ferroelectric orthorhombic HfO2 (space group Pca21) with 3.12% of the anion sites occupied by N and 3.12% by H, Hf32O60N2H2 simulation cell under stress-free conditions, homogeneous 180° switching through the Pbcm structure with oxygen crossing the metal-atom planes by r2SCAN meta-GGA (remark: the same calculation in r2SCAN+rVV10 missed its lab check; real films switch at far lower fields) → Ec (intrinsic, max. path slope, forward) 19.6 MV/cm, Ec,int from the path's maximum slope, backward direction 19.2 MV/cm
wurtzite AlN with P on 8.33% of the anion sites, stress-free, Al48P4N44 cell, uniform polarization reversal through the layered hexagonal structure by DFT (PBEsol) (remark: the same calculation in r2SCAN+rVV10 missed its lab check; real films switch at far lower fields) → Ec (intrinsic, max. path slope, forward) 36.7 MV/cm, Ec,int from the path's maximum slope, backward direction 36.7 MV/cm